Computed values

Mn2FeAl [Fm-3m]
functional: PBEsol
remark: not the ground state
net magnetic moment μ: 1.71 μB per atom

EuIrSn$_{2}$(010) [Cmcm], slab thickness = 16.5 Å
functional: PBEsol
net magnetic moment μ: 1.71 μB per atom

La$_{3}$FeC$_{3}$(010) [Cmcm], slab thickness = 10.6 Å
functional: HSE06
net magnetic moment μ: 0.29 μB per atom

RhCo3Ni2 [P3m1], (11-20) surface, 3.8 Å film
functional: PBEsol
net magnetic moment μ: 1.32 μB per atom

MoFeRhNi(100) [I-4m2], slab thickness = 3.6 Å
functional: r²SCAN
remark: doubtful
net magnetic moment μ: 0.67 μB per atom

dittmarite-type KH$_{2}$MnPO$_{5}$(100), slab thickness = 11.3 Å
functional: PBEsol
remark: not the ground state
net magnetic moment μ: 0.50 μB per atom

Na3VBr6 [C2], (100) surface, 13.4 Å film
functional: HSE06
net magnetic moment μ: 0.20 μB per atom

Fe$_{3}$Ni$_{5}$(11-20) [R3m], slab thickness = 3.7 Å
functional: PBEsol
net magnetic moment μ: 1.51 μB per atom

YMn2Ga4 [I4/mmm]
functional: r²SCAN
net magnetic moment μ: 0.88 μB per atom

Co$_{2}$Pt$_{3}$Cu$_{7}$ [Cmmm]
functional: HSE06
net magnetic moment μ: 0.49 μB per atom

FePtCu2 [I-4m2], (100) surface, 5.5 Å film
functional: HSE06
net magnetic moment μ: 0.95 μB per atom

CsFeI$_{2}$Br [C2/m]
functional: PBEsol+SOC
net magnetic moment μ: 0.80 μB per atom